Computed values

With r2SCAN+D3(BJ), we obtain for In₇AlAs₆Sb₂ (Pm, monoclinic) a computed electronic gap between occupied and empty levels of 0.000 eV.
Calculations on V_P (q = 0) (site 1 of 5) in TaNb₅AsP₅ (Cm, monoclinic) (36-atom supercell) with DFT (PBEsol) yield a computed electronic gap between occupied and empty levels of 0.000 eV.
With WC, we obtain for zinc-blende cadmium oxide a computed electronic gap between occupied and empty levels of 0.000 eV.
Calculations on Siᵢ (q = 0) in orthorhombic barium disilicide (Pnma, orthorhombic) (24-atom supercell) with LAK yield a computed electronic gap between occupied and empty levels of 0.000 eV.
With DFT (PBE), we obtain for niobium phosphide (I4₁md, tetragonal) (remark: doubtful) a computed electronic gap between occupied and empty levels of 0.072 eV.
With GFN1-xTB (tight binding), we obtain for C_Ge (site 3 of 6) in ordered Si₀.₅Ge₀.₅ (P3m1, trigonal) (substituted fraction x = 1/18) a computed electronic gap between occupied and empty levels of 0.118 eV.
Calculations on Ga_Si (site 3 of 4) in ordered Sn₀.₁₈₇₅Si₀.₃₁₂₅Ge₀.₅ (Pmm2, orthorhombic) (substituted fraction x = 1/10) with DFT (PBE) yield a computed electronic gap between occupied and empty levels of 0.000 eV.
Calculations on P_Te (site 4 of 6) in BiSb₃Te₆ (R3m, rhombohedral) (doped with 5.56% phosphorus) with r2SCAN+D3(BJ) yield a computed electronic gap between occupied and empty levels of 0.000 eV.
Calculations on O substituting for N (next to 3 In and 3 Sc) in YScIn2N4 (R3m) (25% O) with SCAN (remark: doubtful: the moment doesn't fit the electron count, so bands are partly filled on this k-mesh) yield a computed electronic gap between occupied and empty levels of 0.000 eV.
Calculations on O substituting for N (site 2 of 4) in Ga5AlN4As2 (P3m1) (1 in 12) with BLYP+D3 yield a computed electronic gap between occupied and empty levels of 0.000 eV.
With optB88-vdW, we obtain for a neutral Cu interstitial in W2Mo2Se5Te3 (P3m1) (36-atom cell) a computed electronic gap between occupied and empty levels of 0.000 eV.
Calculations on Ga substituting for Al in In2AlAs3 (I-4m2) (1 in 5) with DFT (LDA) yield a computed electronic gap between occupied and empty levels of 0.000 eV.
Calculations on Te_As (site 4 of 4) in ordered In₀.₇₅Ga₀.₂₅As (R3m, rhombohedral) (substituted fraction x = 1/16) with DFT (LDA) yield a computed electronic gap between occupied and empty levels of 0.000 eV.
With PBE0+D3(BJ), we obtain for ordered TaAs₀.₇₅P₀.₂₅ (C2, monoclinic) (remark: doubtful) a computed electronic gap between occupied and empty levels of 0.868 eV.
With DFT (r2SCAN), we obtain for Bi_Sn in SnPb₃Te₄ (R3m, rhombohedral) (substituted fraction x = 1/4) a computed electronic gap between occupied and empty levels of 0.000 eV.
With DFT (LDA), we obtain for a neutral Li interstitial in Al2Ga2PSb3 (Amm2) (32-atom cell) a computed electronic gap between occupied and empty levels of 0.000 eV.